Calculated properties

compound & symmetry & case & theory & electronic permittivity by independent particles \\
\hline
orthorhombic Mg$_2$S$_4$Zr & Cmmm & gap: own, wavelength: 589, thickness: 500 & r2SCAN with independent particles and LDA's gap & 7.64 \\